Simulation summary

* amorphous HfO$_{2}$ (6.7 OH per nm²) after substitution of F for OH at 6.7 per nm², recoil ejection of HfF4 from the surface, kick along the outward normal to the group HfF4 as a whole with ligands that it shared with its neighbours, which has 2 Hf-O and 3 F-Hf bonds to the surface and whose Hf lies 1.90 Å below the highest atom, 1.19 nm² cell at 0 K: r²SCAN molecular dynamics (remark: not checked against measurements; may be off, as the trajectory didn't conserve energy well; a learned potential made the glass; the threshold for a recoil of one of its atoms alone could be quite different) recoil energy at the ejection threshold 11.5 eV, recoil threshold energy normalised by the frozen-atom removal energy 0.89